| crystal | space group | case | measured | method | remark | result |
|---|---|---|---|---|---|---|
| hexagonal close-packed elemental barium(0001) surface | - | 7.1 Å slab | Ba (Im-3m): work function = 2.52 eV (thermionic) | HSE06 | doubtful | electron work function 2.2 eV |
| indium sesquitelluride | No. 8 | Te-site As (As(Te)) (3-fold site), 1 of 21 replaced | - | HSE06 | doubtful | net spin magnetisation per cell 0.500 Bohr magnetons; maximum local spin moment 0.052 Bohr magnetons |
| layered perovskite SRO214 | No. 139 | Ru-site Ca (Ca(Ru)), 1 of 5 replaced | - | PBEsol | doubtful: the average over energy may be far from the value at the Fermi level itself, and can even change the other way | mean density of states in a window of roughly ±0.4 eV centred on E_F 0.436 states/eV per atom |
| K3PtH5 | P4/mbm | - | - | HSE06 | - | calculated widest DOS gap near the Fermi level E_F 4.173 eV; calculated energy of the lowest unoccupied state relative to the highest occupied state 4.173 eV |
| GaAl2As3 | No. 36 | neutral As-site vacancy (V(As)) (next to 3 Al and 1 Ga), 72-atom host supercell, chemical potentials taken from the elemental phases | - | LDA | doubtful: it includes the strain energy of another functional's geometry | defect formation energy 3.8 eV |
| PtAuAg2 | No. 25 | - | - | MACE-MPA-0 (machine-learned potential) | - | G_H 36.17 GPa; Hill-averaged Young's modulus 98.95 GPa; ν_VRH 0.368; speed of sound (longitudinal, polycrystalline) 3.438 km s⁻¹; polycrystalline transverse sound velocity 1.571 km s⁻¹; Debye temperature from elastic constants 204.2 K |
| Sn3Ge3Se4Te2 | Cm | - | - | PBEsol | - | mean Se–neighbor distance (3 nearest neighbors) 2.798 Å |
| titanium monosulphide | No. 194 | S-site F (F(S)), 1 of 18 replaced | - | r2SCAN | - | substitution energy -0.1 eV |